Calculated properties

the first transition state in the aqueous cleavage of the Ge-O bond of GeCl3-OGeH3 (a cluster model of GeO2) by HCl, 3 further explicit waters, etchant at 1 mol/L, its parts already together, associative path; at this point: Ge-Cl forms
functional: ωB97M-V/SMD//B3LYP-D4
Ge-O Wiberg bond order (bond to the leaving group): 0.80
IAO charge on the central Ge atom: 1.20 e
leaving-oxygen IAO charge: -0.89 e
Wiberg bond index (WBI) for the incipient Ge–Cl bond: 0.21

3C-SiC [F-43m, cubic], Rh_C center, charge +1
functional: HSE06 (partly with r²SCAN force constants) + T-matrix
remark: not checked against measurements; the defect's scattering is probably a little low; a weak resonance can come from the cell's size; from a small supercell, whose images affect the defect strongly
resonant frequency of phonon–defect scattering: 2.7 THz

F_O defect in a-In-Ga-Zn-O with a cation ratio of In:Ga:Zn = 2:1:3, at an O site originally bonded to Zn at 1.89 Å, In at 2.05 Å, In at 2.12 Å
functional: HSE06 hybrid DFT
remark: a learned potential made the glass; not checked against measurements; one site in one model
reaction energy for filling the oxygen vacancy with ½F2 (charge state 0 → +1, Fermi level at the CBM, negative if favorable): -4.85 eV
reaction energy for filling the oxygen vacancy with ½F2 (charge state +2 → +1, Fermi level at the CBM, negative if favorable): -4.51 eV

monoclinic HfO2 [P21/c], Al on Hf's site, charge 0, spin 1/2, about C1 symmetry, nucleus: Al with 6 O at 1.85 to 2.10 Å, part of the defect, 2.1 Å from the atom with the most spin
functional: PBEsol on HSE06 geometries
remark: a lower, rearranged state exists; the isotropic part lacks core polarization
²⁷Al Fermi contact coupling A_iso: -15.6 MHz
b(²⁷Al) = (A∥ − A_iso)/2: 0.48 MHz

the aqueous conversion of [Cu(HS)(H2O)] (linear, singlet) to [Cu(HS)(H2O)2] (T-shaped, singlet), balanced by liquid water; ligand, in any protonation state: sulfide
functional: PBE0-D3(BJ)/SMD//B3LYP-D4 with no outer waters
remark: not checked against measurements
standard Gibbs energy difference (products − reactants) at 25 °C: 7.6 kJ mol⁻¹

gas-phase reaction NbF5(OMe2) → NbF5 + Me2O
functional: PBE0-D3(BJ)
remark: not checked against measurements
bond dissociation enthalpy at 298 K: 84.8 kJ mol⁻¹
entropy of reaction at 298 K and 1 bar: 151 J/(mol K)

Cu native-oxide surrogate, Cu2O(100) with 5.6 bridging OH per square nanometer, reaction O-H* + RuCp2 → O-Ru(C5H5)* + CpH (RuCp2 = bis(cyclopentadienyl)ruthenium), 1.43 nm² cell, gas at 10 Pa
functional: transition-state theory on optB88-vdW//r²SCAN+rVV10
remark: r2SCAN+rVV10 missed its lab check on sticking probabilities; with estimated vibrations
log10(k/s⁻¹) from the adsorbed state at 250 °C: -5.2

gas-phase reaction BiH2(vinyl) → BiH + C2H4
functional: r²SCAN-D4//PBE0-D3(BJ)
remark: not checked against measurements; spin-orbit coupling is treated only roughly
heat of reaction at 298 K (ΔH, negative if exothermic): -24.3 kJ mol⁻¹

clean (10-10) surface of AlN following HCl adsorption to a coverage of 9.7 molecules/nm², removal of one surface atom as NH3(g), 0.93 nm² cell
functional: RPBE//r²SCAN+rVV10
remark: not checked against measurements; a rebuilt layer, which a real surface needn't reach; an upper bound
lowest-energy removal cost among the sites examined, any ligands taken off the surface: 1.50 eV

fcc Cu, vacancy-mediated Mo diffusion on the Cu sublattice, path: the lowest for long-range travel
functional: RPBE
migration energy barrier: 0.89 eV

clean ruthenium (0001) surface, reaction Ni(CO)4 → Ni(CO)3* + CO* (dissociative adsorption), 1.01 nm² cell
functional: RPBE//r²SCAN+rVV10
remark: not checked against measurements; other bonds change too
energy of the product relative to the separated reactants: -2.21 eV

lone nitrogen adatom on otherwise adsorbate-free β-Mo2N(001)
functional: transition-state theory on rev-vdW-DF2
remark: the same calculation in r2SCAN+rVV10 missed its lab check on barriers
per-path rate constant for hopping in the lowest-barrier direction at 25 °C: 1.8e-10 s⁻¹
per-path rate constant for hopping in the lowest-barrier direction at 100 °C: 6.9e-06 s⁻¹
per-path rate constant for hopping in the lowest-barrier direction at 250 °C: 1.1 s⁻¹
per-path rate constant for hopping in the lowest-barrier direction at 400 °C: 870 s⁻¹

diamond(111), with one H on each top C atom, reaction C-H* + HfCl4 → C-HfCl3* + HCl (ligand exchange on a hydrogen-ended surface), 0.88 nm² cell
functional: HSE06-D3(BJ)//r²SCAN+rVV10
remark: not checked against measurements
E_ads before reaction (negative = bound): -0.51 eV
E_rxn (separated products vs. separated reactants): 2.17 eV
pre-desorption reaction energy, from separated reactants to adsorbed products: 1.90 eV
E_des of the gaseous product: 0.27 eV

polar orthorhombic (Pca21) HfO2 with Ti on 3.12% of the cation sites, stress-free, one quasi-random Hf31TiO64 cell, uniform polarization reversal with oxygen crossing the cation planes, through Pbcm
functional: r2SCAN meta-GGA
remark: the same calculation in r2SCAN+rVV10 missed its lab check; real films switch at far lower fields
Ec (intrinsic, max. path slope, forward): 17.7 MV/cm
intrinsic coercive field for backward switching, from the steepest slope of the energy path: 17.7 MV/cm

the reaction Ti(Cp)* → Ti(cyclo[CCHCHCHCH])* + H* on N/Ti-terminated TiN(100)
functional: rev-vdW-DF2
remark: this method missed its lab check
reaction barrier measured from the adsorbed reactant: 1.42 eV

TaSi2 [P6422], (10-11) surface, outer planes as cut: TaSi/Ta/TaSi/Si at depths of 0.0/0.6/1.2/1.7 Å
functional: r²SCAN+rVV10//rev-vdW-DF2
remark: not checked against measurements
surface energy (at mid-range chemical potentials): 3.07 J m⁻²